Computed values

OsSbTe (P21/c); r²SCAN+rVV10; net magnetization: 0.00 Bohr magnetons per atom
Fe5Nd3O12 garnet; r²SCAN+U; K0: 160 GPa
Cd3AsI3 (Cmc21, #36); HSE06; computed minimum direct band gap: 2.01 eV
Al2Zn2LiAsS4 (C2, #5); r2SCAN; shear modulus: 32 GPa; elastic modulus (E): 82 GPa
TiV2Ru2 (I4/mmm); r2SCAN; mass per unit volume: 8.52 g/cc; decomposition energy (negative if stable): 39 meV/atom; cohesive energy (E_coh): 5.84 eV/atom; DOS(EF): 0.73 per eV per atom
LiZn4AuSi4F30 (P-1); r²SCAN+rVV10; atomic volume: 10.8 A^3/atom
Nb11MnSi24 (C222); r2SCAN (remark: the magnetic order is undecided); net magnetization: 0.06 Bohr magnetons per atom
Re2W3Ta2Sc2 (I4/mmm, #139), (001)-oriented surface; r²SCAN+rVV10; workfunction: 3.06 eV